V adatom on Mo(110) by r2SCAN+rVV10 (remark: functionals disagree on its spin) → distance to the nearest Mo atom (at its lowest site) 2.47 Å, height above the clean surface's outermost atom (at its lowest site) 1.90 Å, Bader charge (at its lowest site) 0.39 e, magnitude of its Hirshfeld spin moment (at its lowest site) 2.34 μB